DFT results

Compound & Case & Functional & Remark & Quadrupole coupling C_Q of ⁷¹Ga [MHz] \\
\hline
melt-quenched amorphous InGaZnO$_4$ (quench rate 270 K/ps) & Ga atom (bonded to 4 O at 1.81 to 1.88 Å), defect-free, quenched sample 6 & r2SCAN with semicore states & such values missed their lab check; a learned potential made the glass & 15.5 \\